{"compound": "AgCu4NiSn2", "space_group": "Pm, no. 6", "method": "SevenNet-0 (machine-learned potential)", "Hill-averaged shear modulus G_H [GPa]": 22.95, "VRH-averaged elastic modulus E [GPa]": 64.65, "ν_VRH": 0.408, "aggregate compressional wave velocity V_P [km/s]": 4.026, "transverse sound velocity v_t of the polycrystalline aggregate [km/s]": 1.584, "Debye characteristic temperature from elastic data [K]": 217.0}
{"compound": "Cd3Se5TeZn3", "space_group": "P3m1, no. 156", "method": "Stillinger-Weber (force field)", "Hill-averaged shear modulus G_H [GPa]": 29.13, "VRH-averaged elastic modulus E [GPa]": 75.28, "elastic constant C11 [GPa]": 109.3, "elastic constant C12 [GPa]": 43.99, "elastic constant C13 [GPa]": 35.45, "elastic constant C33 [GPa]": 96.62}
{"compound": "Ge2Si13Sn", "space_group": "P-42m, no. 111", "method": "SG4", "Hill-averaged shear modulus G_H [GPa]": 55.13, "VRH-averaged elastic modulus E [GPa]": 136.9, "elastic constant C11 [GPa]": 144.0, "elastic constant C12 [GPa]": 61.04, "elastic constant C13 [GPa]": 60.65, "elastic constant C33 [GPa]": 142.4}
{"compound": "UCr2", "space_group": "Imma", "method": "SevenNet-0 (machine-learned potential)", "remark": "doubtful: the cell is unstable against strain in DFT", "Hill-averaged shear modulus G_H [GPa]": 25.05, "VRH-averaged elastic modulus E [GPa]": 71.87, "ν_VRH": 0.435, "aggregate compressional wave velocity V_P [km/s]": 4.161, "transverse sound velocity v_t of the polycrystalline aggregate [km/s]": 1.414, "Debye characteristic temperature from elastic data [K]": 193.7}
{"compound": "Li2BaSiSe4", "space_group": "I-42m", "method": "DFT (PBEsol)", "Hill-averaged shear modulus G_H [GPa]": 19.30, "VRH-averaged elastic modulus E [GPa]": 49.47, "elastic constant C11 [GPa]": 68.28, "elastic constant C12 [GPa]": 30.39, "elastic constant C13 [GPa]": 24.87}
{"compound": "AlCo5", "space_group": "P4/mmm, no. 123", "method": "PET-OMat-S (machine-learned potential)", "remark": "doubtful: the cell is unstable against strain in DFT", "Hill-averaged shear modulus G_H [GPa]": 54.26, "VRH-averaged elastic modulus E [GPa]": 147.6, "elastic constant C11 [GPa]": 184.7, "elastic constant C12 [GPa]": 176.2, "elastic constant C13 [GPa]": 157.4, "elastic constant C33 [GPa]": 227.2}
{"compound": "MoTa5W4", "space_group": "P4/mmm, no. 123", "method": "PET-MAD-S 1.6 (machine-learned potential)", "Hill-averaged shear modulus G_H [GPa]": 60.85, "VRH-averaged elastic modulus E [GPa]": 164.5, "elastic constant C11 [GPa]": 260.0, "elastic constant C12 [GPa]": 147.5, "elastic constant C13 [GPa]": 147.2, "elastic constant C33 [GPa]": 260.1}
{"compound": "BaGe3Ni", "space_group": "I4mm, no. 107", "method": "MACE-MPA-0 (machine-learned potential)", "Hill-averaged shear modulus G_H [GPa]": 37.55, "VRH-averaged elastic modulus E [GPa]": 94.91, "elastic constant C11 [GPa]": 120.2, "elastic constant C12 [GPa]": 42.65, "elastic constant C13 [GPa]": 40.98, "elastic constant C33 [GPa]": 113.1}
{"compound": "Se6Sn5", "space_group": "C2/m, no. 12", "method": "MACE-MPA-0 (machine-learned potential)", "Hill-averaged shear modulus G_H [GPa]": 16.25, "VRH-averaged elastic modulus E [GPa]": 41.39, "ν_VRH": 0.273, "aggregate compressional wave velocity V_P [km/s]": 3.013, "transverse sound velocity v_t of the polycrystalline aggregate [km/s]": 1.683, "Debye characteristic temperature from elastic data [K]": 183.5}
{"compound": "Mo2RuCo5", "space_group": "Amm2", "method": "MACE-MPA-0 (machine-learned potential)", "Hill-averaged shear modulus G_H [GPa]": 118.0, "VRH-averaged elastic modulus E [GPa]": 302.1, "ν_VRH": 0.280, "aggregate compressional wave velocity V_P [km/s]": 6.178, "transverse sound velocity v_t of the polycrystalline aggregate [km/s]": 3.413, "Debye characteristic temperature from elastic data [K]": 493.9}
{"compound": "PSc", "space_group": "P63/mmc, no. 194", "method": "PET-OMat-S (machine-learned potential)", "Hill-averaged shear modulus G_H [GPa]": 64.26, "VRH-averaged elastic modulus E [GPa]": 157.7, "elastic constant C11 [GPa]": 158.7, "elastic constant C12 [GPa]": 57.05, "elastic constant C13 [GPa]": 52.37, "elastic constant C33 [GPa]": 234.7}
{"compound": "HfGe2Si3N8", "space_group": "Cc", "method": "PET-MAD-S 1.6 (machine-learned potential)", "Hill-averaged shear modulus G_H [GPa]": 94.22, "VRH-averaged elastic modulus E [GPa]": 242.2, "ν_VRH": 0.285, "aggregate compressional wave velocity V_P [km/s]": 7.817, "transverse sound velocity v_t of the polycrystalline aggregate [km/s]": 4.285, "Debye characteristic temperature from elastic data [K]": 620.9}
{"compound": "CdSiCl6", "space_group": "R-3", "method": "SevenNet-0+D3(BJ) (machine-learned potential)", "Hill-averaged shear modulus G_H [GPa]": 13.21, "VRH-averaged elastic modulus E [GPa]": 34.44, "elastic constant C11 [GPa]": 45.98, "elastic constant C12 [GPa]": 19.88, "elastic constant C13 [GPa]": 17.44, "elastic constant C33 [GPa]": 62.75}
{"compound": "PbMgPF", "space_group": "P4/nmm", "method": "DFT-LDA", "Hill-averaged shear modulus G_H [GPa]": 26.43, "VRH-averaged elastic modulus E [GPa]": 69.69, "elastic constant C11 [GPa]": 121.9, "elastic constant C12 [GPa]": 42.46, "elastic constant C13 [GPa]": 47.08}
{"compound": "Al5PSb4", "space_group": "I-4", "method": "PET-MAD-S 1.6 (machine-learned potential)", "Hill-averaged shear modulus G_H [GPa]": 31.33, "VRH-averaged elastic modulus E [GPa]": 79.14, "elastic constant C11 [GPa]": 90.20, "elastic constant C12 [GPa]": 34.85, "elastic constant C13 [GPa]": 41.84, "elastic constant C33 [GPa]": 83.94}
{"compound": "LuSb2O4Cl", "space_group": "P4/mmm", "method": "SevenNet-l3i5 (machine-learned potential)", "Hill-averaged shear modulus G_H [GPa]": 39.37, "VRH-averaged elastic modulus E [GPa]": 101.9, "elastic constant C11 [GPa]": 186.1, "elastic constant C12 [GPa]": 108.2, "elastic constant C13 [GPa]": 35.20, "elastic constant C33 [GPa]": 92.64}
{"compound": "HgMg3Se4", "space_group": "Pmm2, no. 25", "method": "DFT (r2SCAN)", "Hill-averaged shear modulus G_H [GPa]": 16.70, "VRH-averaged elastic modulus E [GPa]": 45.09, "ν_VRH": 0.350, "aggregate compressional wave velocity V_P [km/s]": 3.995, "transverse sound velocity v_t of the polycrystalline aggregate [km/s]": 1.919}
{"compound": "NiGeO3", "space_group": "R32", "method": "rigid-ion Morse (force field)", "Hill-averaged shear modulus G_H [GPa]": 102.0, "VRH-averaged elastic modulus E [GPa]": 263.3, "elastic constant C11 [GPa]": 347.9, "elastic constant C12 [GPa]": 147.7, "elastic constant C13 [GPa]": 119.0, "elastic constant C33 [GPa]": 417.5}
{"compound": "AlCu2Se4Tl", "space_group": "I-42m, no. 121", "method": "SevenNet-0 (machine-learned potential)", "Hill-averaged shear modulus G_H [GPa]": 14.61, "VRH-averaged elastic modulus E [GPa]": 40.11, "elastic constant C11 [GPa]": 63.99, "elastic constant C12 [GPa]": 47.93, "elastic constant C13 [GPa]": 46.22, "elastic constant C33 [GPa]": 62.60}
{"compound": "As3BiGa4", "space_group": "P-43m, no. 215", "method": "GFN1-xTB (tight binding)", "Hill-averaged shear modulus G_H [GPa]": 21.14, "VRH-averaged elastic modulus E [GPa]": 55.35, "elastic constant C11 [GPa]": 69.52, "elastic constant C12 [GPa]": 37.58, "elastic constant C44 [GPa]": 25.52, "ν_VRH": 0.309}
{"compound": "In3Rh2Ru", "space_group": "I4/mmm, no. 139", "system": "I4/mmm order with 67% unlike pairs", "method": "PET-MAD-S 1.6 (machine-learned potential)", "Hill-averaged shear modulus G_H [GPa]": 73.77, "VRH-averaged elastic modulus E [GPa]": 189.8, "maximum zone-centre vibrational frequency of the computational cell [cm-1]": 210.2, "energy relative to the P4/mmm ordering [meV/atom]": -14.61, "ν_VRH": 0.286, "aggregate compressional wave velocity V_P [km/s]": 4.744}
{"compound": "Co3Ni2Pd", "space_group": "P3m1, no. 156", "method": "EAM (force field)", "Hill-averaged shear modulus G_H [GPa]": 63.78, "VRH-averaged elastic modulus E [GPa]": 170.6, "elastic constant C11 [GPa]": 277.2, "elastic constant C12 [GPa]": 129.4, "elastic constant C13 [GPa]": 112.2, "elastic constant C33 [GPa]": 308.5}
{"compound": "F6InTl", "space_group": "R-3, no. 148", "method": "DFT (r2SCAN)", "Hill-averaged shear modulus G_H [GPa]": 17.39, "VRH-averaged elastic modulus E [GPa]": 41.41, "elastic constant C11 [GPa]": 36.51, "elastic constant C12 [GPa]": 1.62, "elastic constant C13 [GPa]": 24.42}
{"compound": "VPt7", "space_group": "Fm-3m", "method": "PET-OMat-S (machine-learned potential)", "Hill-averaged shear modulus G_H [GPa]": 66.77, "VRH-averaged elastic modulus E [GPa]": 183.0, "elastic constant C11 [GPa]": 293.3, "elastic constant C12 [GPa]": 206.7, "elastic constant C44 [GPa]": 89.25, "ν_VRH": 0.370}
{"compound": "HInNaSb", "space_group": "P63mc, no. 186", "method": "PET-MAD-S 1.6 (machine-learned potential)", "Hill-averaged shear modulus G_H [GPa]": 15.34, "VRH-averaged elastic modulus E [GPa]": 38.35, "elastic constant C11 [GPa]": 61.07, "elastic constant C12 [GPa]": 21.06, "elastic constant C13 [GPa]": 13.05, "elastic constant C33 [GPa]": 30.18}
{"compound": "In7NP6", "space_group": "R3m, no. 160", "method": "MACE-MPA-0 (machine-learned potential)", "Hill-averaged shear modulus G_H [GPa]": 28.10, "VRH-averaged elastic modulus E [GPa]": 74.38, "elastic constant C11 [GPa]": 112.7, "elastic constant C12 [GPa]": 51.13, "elastic constant C13 [GPa]": 44.80, "elastic constant C33 [GPa]": 125.8}
{"compound": "Ba5Ga5Si", "space_group": "P-6m2, no. 187", "method": "PET-OMAD-S (machine-learned potential)", "Hill-averaged shear modulus G_H [GPa]": 19.27, "VRH-averaged elastic modulus E [GPa]": 47.94, "elastic constant C11 [GPa]": 55.76, "elastic constant C12 [GPa]": 13.42, "elastic constant C13 [GPa]": 17.90, "elastic constant C33 [GPa]": 75.02}
{"compound": "cubic AlSb", "method": "DFT (r2SCAN)", "Hill-averaged shear modulus G_H [GPa]": 32.36, "VRH-averaged elastic modulus E [GPa]": 81.38, "elastic constant C11 [GPa]": 86.16, "elastic constant C12 [GPa]": 40.80, "elastic constant C44 [GPa]": 41.06, "experiment": "shear modulus 33 GPa (polycrystal, 298 K), Young's modulus 83 GPa (polycrystal, 298 K), C11 89.4 GPa (cubic ZnS structure), C12 44.3 GPa (cubic ZnS structure), C44 41.55 GPa (sphalerite, 300 K, ultrasonic wave propagation)"}
{"compound": "Cl3IIn2NaTl", "space_group": "Pm, no. 6", "method": "PET-OMat-S (machine-learned potential)", "Hill-averaged shear modulus G_H [GPa]": 4.06, "VRH-averaged elastic modulus E [GPa]": 10.57, "ν_VRH": 0.300, "aggregate compressional wave velocity V_P [km/s]": 1.818, "transverse sound velocity v_t of the polycrystalline aggregate [km/s]": 0.972, "Debye characteristic temperature from elastic data [K]": 100.5}
{"compound": "BeS4Te2Zn5", "space_group": "P3m1, no. 156", "method": "PET-MAD-S 1.6 (machine-learned potential)", "Hill-averaged shear modulus G_H [GPa]": 32.37, "VRH-averaged elastic modulus E [GPa]": 83.29, "elastic constant C11 [GPa]": 109.5, "elastic constant C12 [GPa]": 45.14, "elastic constant C13 [GPa]": 35.74, "elastic constant C33 [GPa]": 133.8}
{"compound": "MoNb11", "space_group": "Cmmm, no. 65", "method": "PET-OMat-S (machine-learned potential)", "Hill-averaged shear modulus G_H [GPa]": 13.93, "VRH-averaged elastic modulus E [GPa]": 40.70, "ν_VRH": 0.461, "aggregate compressional wave velocity V_P [km/s]": 4.760, "transverse sound velocity v_t of the polycrystalline aggregate [km/s]": 1.275, "Debye characteristic temperature from elastic data [K]": 165.1}
{"compound": "Pd3IrGe4", "space_group": "C2/m", "method": "MACE-MPA-0 (machine-learned potential)", "Hill-averaged shear modulus G_H [GPa]": 30.47, "VRH-averaged elastic modulus E [GPa]": 85.05, "ν_VRH": 0.396, "aggregate compressional wave velocity V_P [km/s]": 4.188, "transverse sound velocity v_t of the polycrystalline aggregate [km/s]": 1.741, "Debye characteristic temperature from elastic data [K]": 230.1}